Calculated properties

Calculations on Ba8W3Re2O24 [R-3m] with r2SCAN yield a calculated electronic band gap of 0.00 eV.